Simulation summary

## Mg6Se4TeS (Cm)
SCAN results
remark: doubtful: it includes the strain energy of another functional's geometry
alloy formation enthalpy from the P3m1 parent compounds Mg3Se2Te and Mg3Se2S: 2.497 meV/atom